Simulation summary

Calculations on the (H_i–Al_C) defect complex in diamond (carbon) (charge 0, Cs symmetry, local vibrational mode: the highest of 2, an asymmetric C-H-Al stretch) with PBEsol at r²SCAN's lattice yield a harmonic wavenumber of 2542 cm-1.
With transition-state theory on optB88-vdW//r²SCAN+rVV10, we obtain for dimethylbis(methylcyclopentadienyl)hafnium adsorbed on a full inhibitor layer of bis(dimethylamino)dimethylsilane (bound by SiMe2(NMe2)2 + H* → SiC4H12N* + C2H7N; 2.1 per nm²), less one molecule per cell, on amorphous SiO2 with 4.1 OH per nm² (1.45 nm² cell, gas at 10 Pa) (remark: not checked against measurements; one patch of a glass that a learned potential made; the reference layer relaxed to a lower form; the slab has a lower form; with estimated vibrations) a log10 of the equilibrium fractional coverage by the intact molecule, ignoring reactions (250 °C) of -3.5.
With PW6B95-D3(BJ)//ωB97X-D3(BJ), we obtain for the product-side complex in the gas-phase protolytic ligand exchange SiCl(CH3)3 + N2H4 → Si(CH3)3(NHNH2) + HCl (total electron spin 0) (remark: not checked against measurements) an enthalpy at 298 K relative to the separated reactants of 24.1 kJ/mol.
Calculations on monoclinic (P21/c) HfO2 (clamped to the polar phase's (111) plane at -1% biaxial strain, in its own lowest orientation) with LDA (remark: not checked against measurements; the monoclinic phase is strongly distorted) yield an energy relative to the polar Pca21 film of 41.3 meV per formula unit.
With LDA, we obtain for t-phase ZrO2 (space group P42/nmc) (polar-phase (001) in-plane lattice, ε∥ = +2%, this phase in its lowest-energy epitaxial orientation) (remark: the same calculation in r2SCAN+rVV10 missed its lab check; the tetragonal cell is distorted, and is tetragonal only on average) an energy relative to the polar Pca21 film of -19.2 meV per formula unit.
Calculations on Al_i in anatase titanium(IV) oxide (in the lowest-energy configuration along its migration path) with PBEsol (remark: not checked against measurements) yield a relaxation volume (charge +3, Fermi level at the valence band top) of 10.6 Å³ and a relaxation volume (charge +3, Fermi level at the conduction band bottom) of 6.9 Å³.
Calculations on regular Zn-O bond near the a-SiO2/a-InGaZnO4 interface (0.6 Å into the amorphous SiO2 from interface 1, total charge 0, reaction: Zn-O + HF → Zn-F + H-O) with RPBE (remark: one path at one site in one model; no saddle lies above both ends; not checked against measurements) yield an energy of the transition state relative to the neutral site alone and HF in the gas of 1.70 eV.
Calculations on the reaction CoH(PF3)4* + H* → Co(PF3)4* + H2* on Si-terminated CoSi2(111) with optB88-vdW//rev-vdW-DF2 (remark: this method puts whole depositions too far uphill; the surface itself rearranges) yield a reaction energy (each species adsorbed separately) of 0.76 eV.
Calculations on the Σ51 (772)[1-10] symmetric tilt grain boundary in bcc Mo with r2SCAN yield a shortest Mo-Mo distance of 2.42 Å.
Calculations on the aqueous cleavage of the Si-N bond of Si(NH2)3-N(SiH3)2 (a cluster model of silicon nitride) by H2SO4 (3 further explicit waters, etchant at 1 mol/L, its parts already together, associative path) with ωB97M-V/SMD//B3LYP-D4 (remark: this method missed its lab check) yield an electronic energy of the product complex relative to the separated reactants of -193.3 kJ/mol.
With ωB97M-V/C-PCM//B3LYP-D4, we obtain for Si-Ge bond oxidation in an aqueous medium with HO2⁻ as the oxidant (SiGe represented by a Si(SiH3)2(OH)-GeH3 cluster) (3 more waters included explicitly, 1 mol dm⁻³ etchant, oxidation proceeds stepwise) (remark: this method missed its lab check; in ωB97M-V/SMD it lies below a neighboring minimum, so is no barrier from that side) a Gibbs energy of the first transition state relative to the separated reactants (Si-O forms, 25 °C) of 11.3 kJ/mol.
With r²SCAN ΔSCF on r²SCAN+rVV10 geometries, we obtain for a Si atom (bonded to 2 N and 2 C) of intact adsorbed SiMe2(NMe2)2 on am-InGaZnO4 with a surface OH concentration of 6.9 per nm² (surface coverage 0.86 nm⁻²) (remark: its lab check passed, but had no case like this; one small patch, and a learned potential made the glass; the surface is metastable, as it has a lower form; a bond of the surface opens) a core-level Si 2p3/2 binding energy (from the vacuum level of the adsorbate-free surface, calibrated to one measured line) of 106.08 eV.
Calculations on a surface Si atom (bonded to 3 Si, and to N of the adsorbate; 0.4 Å below the adsorbate-free surface's top heavy atom) beside intact adsorbed Co(CO)3(NO) on clean Si(100)-p(2×2) with buckled dimers (surface coverage 0.85 nm⁻²) with HSE06 ΔSCF on r²SCAN+rVV10 geometries (remark: its lab check passed, but had no case like this) yield a core-level Si 2p3/2 binding energy (from the vacuum level of the adsorbate-free surface, calibrated to one measured line) of 104.72 eV and a core-level Si 2p3/2 binding-energy shift (relative to the substrate's own line) of 0.43 eV.
Calculations on α2-Au3Zn (r2SCAN-relaxed structure, c < b < a) with LAK + Boltzmann transport with a constant mean free path (remark: not checked against measurements) yield a transverse orbital magnetoresistance Δρ/ρ (averaged over three axes, with field times mean free path at 100 T nm) of 7.0 %, a transverse orbital magnetoresistance Δρ/ρ (averaged over three axes, with field times mean free path at 1000 T nm) of 120 %, a longitudinal orbital magnetoresistance Δρ/ρ (averaged over three axes, with field times mean free path at 100 T nm) of 3.6 % and a longitudinal orbital magnetoresistance Δρ/ρ (averaged over three axes, with field times mean free path at 1000 T nm) of 47 %.
With transition-state theory on CCSD(T)//PBE0-D3(BJ), we obtain for the gas-phase reaction WHF3 → WF2 + HF (remark: not checked against measurements) a log10 of the high-pressure rate constant in s⁻¹ (200 °C) of -17.2, a log10 of the high-pressure rate constant in s⁻¹ (300 °C) of -11.9 and a log10 of the high-pressure rate constant in s⁻¹ (400 °C) of -8.1.
Calculations on a surface Co atom (bonded to 9 Co, and to C of the adsorbate; 0.1 Å above the adsorbate-free surface's top heavy atom; one of 2 alike) beside intact adsorbed aniline on clean Co(0001) surface (surface coverage 1.19 nm⁻²) with RPBE ΔSCF on r²SCAN+rVV10 geometries (remark: its lab check passed, but had no case like this; about the mean of a spin-split line) yield a core-level Co 2p3/2 binding-energy shift (relative to the substrate's own line) of -0.13 eV.
With RPBE//rev-vdW-DF2, we obtain for Hf3P2 (Pnma) (remark: not checked against measurements) a harmonic free energy of formation at 200 °C (from solid Hf and black phosphorus) of -1.106 eV/atom, a harmonic free energy of formation at 300 °C (from solid Hf and black phosphorus) of -1.101 eV/atom and a harmonic free energy of formation at 400 °C (from solid Hf and black phosphorus) of -1.096 eV/atom.
With PBE0-D3(BJ)//ωB97X-D3(BJ), we obtain for the gas-phase dissociative electron attachment e⁻ + GaH3(NHMe2) → GaH2(NHMe2)⁻ (as loosely held pieces) + H (remark: not checked against measurements) a thermochemical threshold energy at 0 K of 2.86 eV.
Calculations on the reaction Y* + F* + Sn(acac)2(g) → Y(acac)* + SnF(acac)(g) at a top Y atom (originally bonded to 8 F) on YF3(010) (1.66 nm² cell) with rev-vdW-DF2//r²SCAN+rVV10 (remark: not checked against measurements) yield a reaction energy of the ligand's uptake of -0.24 eV.
Calculations on carborundum (P63mc) (4H, strained along the (11-20) normal, no Poisson relaxation) with r2SCAN yield a longitudinal modulus (at small strain) of 528 GPa.
With LDA, we obtain for polar orthorhombic (Pca21) HfO2 with Sr on 3.12% of the cation sites and compensating vacancies on 1.56% of the O sites (Hf31SrO63 SQS (one configuration), (001) film, in-plane strain +2% biaxial, single domain, long axis labelled 1, polarization axis labelled 3 with its sense taken from the fluorite parent) (remark: not checked against measurements) a piezoelectric constant d33,f of a clamped film (along its normal) of -5.75 pm/V.
With HSE06, we obtain for Al on Zr's site next to a vacancy of O in HfZrO4 (Pc) (an ordered alloy, in its lowest form at each charge) (remark: not checked against measurements) a transition level above valence band (0/-1) of 4.37 eV, a pressure coefficient of the transition level's height above the valence band (0/-1) of 6 meV/GPa and a pressure coefficient of the transition level's depth below the conduction band (0/-1) of 5 meV/GPa.
Calculations on wz-Al0.83Sc0.17N with a cation-site Lu concentration of 16.7% (fully relaxed Al32Sc8Lu8N48 supercell, one special quasi-random structure) with r²SCAN+rVV10 yield an effective coordination number of Al of 4.0, a mean bond length of Al of 1.911 Å, an effective coordination number of Lu of 4.0, a mean bond length of Lu of 2.153 Å, an effective coordination number of Sc of 4.0 and a mean bond length of Sc of 2.085 Å.
Calculations on gaseous MoCpH(CO)⁺ (doublet, cation of: carbonyl(cyclopentadienyl)hydridomolybdenum) with ωB97M-V//ωB97X-D3(BJ) yield an electronic energy of the quartet relative to the doublet of 0.18 eV.
Calculations on N_O in periclase (magnesium monoxide) (q = 0, S = 1/2, approximately D3d symmetry) with DD-PBE0 on HSE06 geometries yield a net spin on all the Mg atoms of 0.07 electrons, a net spin on all the N atoms of 0.80 electrons and a net spin on all the O atoms of 0.13 electrons.
Calculations on AuAl2 (Fm-3m) (fluorite-type structure, in tension along [111], other stresses relaxed) with RPBE yield a true tensile stress (at 1% tensile strain) of 1.14 GPa, a true tensile stress (at 2.5% tensile strain) of 2.78 GPa, a true tensile stress (at 5% tensile strain) of 5.39 GPa, a true tensile stress (at 7.5% tensile strain) of 7.82 GPa, a true tensile stress (at 10% tensile strain) of 9.88 GPa and a true tensile stress (at 12.5% tensile strain) of 11.5 GPa.
With PBE0-D3(BJ), we obtain for the gas-phase reaction BCl2(NMe2) → BCl2 + NMe2 a B-N distance to the leaving ligand in the reactant of 1.387 Å, a total Wiberg-Mayer bond order to the leaving ligand of 1.31, a relaxed force constant of the bond that breaks of 671 N/m, a Bader charge on the leaving ligand in the reactant of -0.67 e and an electronic dissociation energy to unrelaxed fragments of 535 kJ/mol.
Calculations on MoOCl4 adsorbed on a full inhibitor layer of butylphosphonic acid (bound by BuPO3H2 → PC4H10O3* + ½ H2; 5.6 per nm²), less one molecule per cell, on clean TiN (100) facet (1.78 nm² supercell) with r²SCAN+rVV10 (remark: not checked against measurements; the adsorbed precursor is ionized, so this holds only at about one per cell) yield a molecular adsorption energy (negative if bound) of -1.96 eV.
Calculations on the gas-phase dissociation SiCl2(OtBu)⁻ → SiCl2⁻ + OtBu with ωB97M-V//ωB97X-D3(BJ) (remark: not checked against measurements) yield a dissociation energy at 0 K of 4.44 eV.
Calculations on the reaction Mg(C5H5)2(g) → MgC5H5* + C5H5* (dissociative adsorption; MgC5H5 goes to the Ga atom and C5H5 to the N atom) at two bonded surface atoms (bare Ga and bare N) on bare GaN(11-20) surface (1.14 nm² surface cell) with r²SCAN+rVV10 (remark: one fragment hasn't reached its own site) yield a zero-point correction to the reaction energy (from the separated reactants to the product) of 0.04 eV.
Calculations on Ru grown pseudomorphically on Mo(110) (1 ML) with r²SCAN+rVV10 yield a work function of 4.49 eV, a shortest distance from the first layer to substrate Mo of 2.58 Å, a Bader charge per atom of the first layer of -0.35 e, a magnitude of the top layer's Hirshfeld spin moment per atom of 0.00 μB and a top layer's d-band centre relative to the Fermi level of -1.27 eV.
Calculations on a Ga atom (neighbours O at 1.96, 1.97, 2.00 and 2.04 Å; H at 1.63 and 1.78 Å; nearest metal Ga at 2.93 Å; 1.63 Å from the defect) at an O vacancy holding two H (charge 0; as two H on metals; the missing O was bonded to 1 In and 2 Ga; nearest metals Ga at 1.8 Å, In at 2.1 Å, Ga at 2.5 Å, Zn at 3.3 Å and Ga at 3.4 Å) in a-InGaZnO (In:Ga:Zn = 2:3:1) with LAK ΔSCF on r²SCAN geometries (remark: not checked against measurements; a learned potential made the glass) yield a core-level Ga 2p binding-energy shift (relative to its element's mean in the defect-free film) of -0.59 eV.